Simulation summary

compound; space group; case; theory; result
WC-type tantalum arsenide; -; -; SCAN; enthalpy of formation -0.6 eV atom⁻¹
cubic CaPbCrNbO6; #216; on the lattice of SrPbCrNbO6; DFT-PBEsol; calculated E_g 0.5 eV
PbGeO4; Cmmm; -; SevenNet-l3i5+D3(BJ) (machine-learned potential); enthalpy of formation -1.2 eV atom⁻¹
wurtzite Si0.5Ge0.5; -; -; DFT (LDA); calculated minimum direct energy gap 0.332 eV